crystal & symmetry & system & functional & remark & result \\
\hline
HfZrO4 & #7 & pair made of a C-for-O substitution and a Si-for-Hf substitution, polar orthorhombic phase, Hf and Zr in alternate (001) planes, charge -1, spin 1/2, on the O site with 2 Hf and 2 Zr at a mean 2.19 Å, about C1 symmetry, nucleus: O with 1 Si at 1.68 Å and 2 Zr at 2.07 to 2.27 Å, 2.64 Å from the atom with the most spin & PBEsol on HSE06 geometries & this charge is never the stable one & ¹⁷O isotropic hyperfine coupling constant -11.2 MHz; ¹⁷O anisotropic HFCC A_aniso (A∥ = A_iso + 2A_aniso) -5.52 MHz; eQV_zz/h at the ¹⁷O nucleus 2.75 MHz; Voronoi atomic spin population ρ 0.037 electrons \\
bare a-InGaZnO4 surface & - & C atom (bonded to 3 H and N; one of 6 alike) of intact adsorbed SiH(NMe2)3, coverage 0.86 per nm² & PBEsol ΔSCF on r2SCAN+rVV10 geometries & not checked against measurements; one small patch, and a learned potential made the glass; at best metastable, as a reacted form is lower; a bond of the surface opens & C 1s BE shift relative to C coordinated to 3 H and one N in tris(dimethylamino)silane (TDMAS) vapor 0.17 eV \\
polar orthorhombic (Pca21) ZrO2 with Al on 6.25% of the cation sites and Cl on 3.12% of the anion sites & - & stress-free, one quasi-random Zr30Al2O62Cl2 cell & r2SCAN+rVV10 & - & volume/cation 34.39 Å³; ⟨δ_polar⟩ of the anions from fluorite sites 0.232 Å \\
inward diffusion of Si at the N-terminated ε-TaN(10-11) surface & - & 1.2 Si atoms/nm², from its most stable site on the surface to that 2.15 to 4.3 Å deep & r2SCAN+rVV10 + harmonic transition-state theory on rescaled rev-vdW-DF2 geometries and vibrations & not checked against measurements; the saddle leads to a state with a displaced host atom & log₁₀(k/s⁻¹) at 200 °C -82.9; log₁₀(k/s⁻¹) at 300 °C -66.3; log₁₀(k/s⁻¹) at 400 °C -54.7 \\
amorphous gallium-zinc oxide (1:1 Ga:Zn) & - & Zn atom (bonded to 4 O; 2.40 Å from the defect) at an O vacancy holding two H (charge +2; as one H on metal and a hydroxyl; the missing O was bonded to 2 Ga and 1 Zn; nearest metals Ga at 1.7 Å, Ga at 1.9 Å, Zn at 2.3 Å, Zn at 2.7 Å and Ga at 3.4 Å) & HSE06 on r2SCAN geometries & such values missed their lab check; a learned potential made the glass & ⁶⁷Zn quadrupolar coupling constant C_Q 18.4 MHz \\
surface reaction RhCl(PF3)2(ads) + BH2(ads) → Rh(PF3)2(ads) + BH2Cl(ads) on Rh(100) & - & - & harmonic transition-state theory on r2SCAN+rVV10//rev-vdW-DF2 & the same calculation in rev-vdW-DF2 missed its lab check on barriers; a bond is so stretched that an adsorbate may be little more than its pieces; only an estimate, as no saddle converged; further bonds break past the saddle & lg(k_f/s⁻¹) at 200 °C, site-normalised, unit coverages 1.0; lg(k_f/s⁻¹) at 300 °C, site-normalised, unit coverages 3.0; lg(k_f/s⁻¹) at 400 °C, site-normalised, unit coverages 4.4 \\
H at an O vacancy site in amorphous In W oxide with In and W in the atomic ratio 14:1 & - & - & HSE06 (relaxed in HSE06) & a learned potential made the glass; not checked against measurements; only 6 of 12 sites gave a value; in r2SCAN it would probably ionise first at most sites & SD over sites of the lowest one-hop barrier from H on a metal to a hydroxyl, charge state +1 0.15 eV \\
rutile TiO2 & - & Co-for-Ti substitution, charge +2, spin 3/2, about Cs symmetry, nucleus: Ti with 6 O at 1.82 to 2.17 Å, 2.17 Å from the atom with the most spin & HSE06 & a lower, rearranged state exists & Voronoi atomic spin population ρ -0.030 electrons; site-projected net spin of s character (PAW sphere) -0.002 electrons; integrated p spin density inside the atomic PAW sphere -0.005 electrons; integrated d spin density inside the atomic PAW sphere -0.026 electrons \\